Simulation summary

CaMgGeO4 in Pnma
functional: r2SCAN
lattice thermal conductivity κ_a at room temperature from r2SCAN BTE calculations: 5.09 W m-1 K-1
r2SCAN lattice thermal conductivity κ_L in the b direction at room temperature from the phonon Boltzmann equation: 7.40 W m-1 K-1
c-axis κ_lat at room temperature from first-principles Boltzmann transport (r²SCAN): 7.97 W m-1 K-1
κ-weighted median phonon MFP (r2SCAN, BTE, 300 K): 44.0 nm
isotropic average of the lattice thermal conductivity tensor at room temperature without isotopic disorder (phonon Boltzmann equation, r2SCAN meta-GGA): 6.93 W m-1 K-1
proportion of heat-carrying phonon scattering due to four-phonon interactions in an r2SCAN BTE calculation at room temperature: 3.4 %

orthorhombic CaF2
functional: r2SCAN
lattice thermal conductivity κ_a at room temperature from r2SCAN BTE calculations: 2.86 W m-1 K-1
r2SCAN lattice thermal conductivity κ_L in the b direction at room temperature from the phonon Boltzmann equation: 2.92 W m-1 K-1
c-axis κ_lat at room temperature from first-principles Boltzmann transport (r²SCAN): 2.72 W m-1 K-1
κ-weighted median phonon MFP (r2SCAN, BTE, 300 K): 4.0 nm
isotropic average of the lattice thermal conductivity tensor at room temperature without isotopic disorder (phonon Boltzmann equation, r2SCAN meta-GGA): 2.84 W m-1 K-1
proportion of heat-carrying phonon scattering due to four-phonon interactions in an r2SCAN BTE calculation at room temperature: 15.7 %
experiment: CaF2 (Fm-3m): thermal conductivity 9.71 W/(m K) (298 K); CaF2 (phase not stated): thermal conductivity 9.7 W/(m K) (298 K, undoped)

clinopyroxene MgGeO3
functional: r2SCAN
lattice thermal conductivity κ_a at room temperature from r2SCAN BTE calculations: 10.78 W m-1 K-1
r2SCAN lattice thermal conductivity κ_L in the b direction at room temperature from the phonon Boltzmann equation: 9.86 W m-1 K-1
c-axis κ_lat at room temperature from first-principles Boltzmann transport (r²SCAN): 16.55 W m-1 K-1
κ-weighted median phonon MFP (r2SCAN, BTE, 300 K): 76.2 nm
isotropic average of the lattice thermal conductivity tensor at room temperature without isotopic disorder (phonon Boltzmann equation, r2SCAN meta-GGA): 13.07 W m-1 K-1
proportion of heat-carrying phonon scattering due to four-phonon interactions in an r2SCAN BTE calculation at room temperature: 3.0 %

Ca2CdSb2 in Pnma
functional: r2SCAN+rVV10
lattice thermal conductivity κ_a at room temperature from r2SCAN BTE calculations: 0.57 W m-1 K-1
r2SCAN lattice thermal conductivity κ_L in the b direction at room temperature from the phonon Boltzmann equation: 0.96 W m-1 K-1
c-axis κ_lat at room temperature from first-principles Boltzmann transport (r²SCAN): 0.65 W m-1 K-1
κ-weighted median phonon MFP (r2SCAN, BTE, 300 K): 13.8 nm
isotropic average of the lattice thermal conductivity tensor at room temperature without isotopic disorder (phonon Boltzmann equation, r2SCAN meta-GGA): 0.73 W m-1 K-1
proportion of heat-carrying phonon scattering due to four-phonon interactions in an r2SCAN BTE calculation at room temperature: 21.0 %

Bi4SeS2 in R-3m
functional: r2SCAN+rVV10
remark: without scattering by electrons; metallic, and in good metals electrons carry most of the heat; the lattice part leaves out scattering by electrons, so may be too high
lattice thermal conductivity κ_a at room temperature from r2SCAN BTE calculations: 2.14 W m-1 K-1
r2SCAN lattice thermal conductivity κ_L in the b direction at room temperature from the phonon Boltzmann equation: 2.14 W m-1 K-1
c-axis κ_lat at room temperature from first-principles Boltzmann transport (r²SCAN): 0.59 W m-1 K-1
isotropic average of the lattice thermal conductivity tensor at room temperature without isotopic disorder (phonon Boltzmann equation, r2SCAN meta-GGA): 1.63 W m-1 K-1
maximum directional lattice thermal conductivity at room temperature from the Boltzmann transport equation with r2SCAN: 2.14 W m-1 K-1

Y3RuO7 in C2221
functional: r2SCAN
remark: without scattering by spins
lattice thermal conductivity κ_a at room temperature from r2SCAN BTE calculations: 1.92 W m-1 K-1
r2SCAN lattice thermal conductivity κ_L in the b direction at room temperature from the phonon Boltzmann equation: 1.87 W m-1 K-1
c-axis κ_lat at room temperature from first-principles Boltzmann transport (r²SCAN): 3.07 W m-1 K-1
isotropic average of the lattice thermal conductivity tensor at room temperature without isotopic disorder (phonon Boltzmann equation, r2SCAN meta-GGA): 2.29 W m-1 K-1
maximum directional lattice thermal conductivity at room temperature from the Boltzmann transport equation with r2SCAN: 3.07 W m-1 K-1

tavorite LiMn(PO4)(OH)
functional: r2SCAN
remark: without scattering by spins
lattice thermal conductivity κ_a at room temperature from r2SCAN BTE calculations: 5.46 W m-1 K-1
r2SCAN lattice thermal conductivity κ_L in the b direction at room temperature from the phonon Boltzmann equation: 5.39 W m-1 K-1
c-axis κ_lat at room temperature from first-principles Boltzmann transport (r²SCAN): 4.60 W m-1 K-1
isotropic average of the lattice thermal conductivity tensor at room temperature without isotopic disorder (phonon Boltzmann equation, r2SCAN meta-GGA): 5.38 W m-1 K-1
maximum directional lattice thermal conductivity at room temperature from the Boltzmann transport equation with r2SCAN: 6.63 W m-1 K-1

LiGe2N3 in Cmc2_1
functional: r2SCAN
lattice thermal conductivity κ_a at room temperature from r2SCAN BTE calculations: 41.94 W m-1 K-1
r2SCAN lattice thermal conductivity κ_L in the b direction at room temperature from the phonon Boltzmann equation: 53.55 W m-1 K-1
c-axis κ_lat at room temperature from first-principles Boltzmann transport (r²SCAN): 61.83 W m-1 K-1
κ-weighted median phonon MFP (r2SCAN, BTE, 300 K): 209.1 nm
isotropic average of the lattice thermal conductivity tensor at room temperature without isotopic disorder (phonon Boltzmann equation, r2SCAN meta-GGA): 58.45 W m-1 K-1
proportion of heat-carrying phonon scattering due to four-phonon interactions in an r2SCAN BTE calculation at room temperature: 2.6 %